DFT results

According to r2SCAN+rVV10, PbGe3Se4 (Pm) has a shortest Pb nearest-neighbour distance of 2.865 Å and a largest Pb–ligand distance in the first coordination shell of 3.537 Å.
At the GGA-PBEsol level, PbCd5S3Se3 (Cm, No. 8) shows a shortest Pb nearest-neighbour distance of 2.741 Å and a largest Pb–ligand distance in the first coordination shell of 2.921 Å.
At the GGA-PBEsol level, SiPbN2F2 (Cmmm, No. 65) (at 7.5 GPa) (remark: doubtful) shows a shortest Pb nearest-neighbour distance of 1.990 Å and a largest Pb–ligand distance in the first coordination shell of 1.990 Å.
At the r²SCAN level, BaPbZr2O6 (Amm2) (at 9 GPa) (remark: doubtful) shows a shortest Pb nearest-neighbour distance of 2.379 Å and a largest Pb–ligand distance in the first coordination shell of 2.379 Å.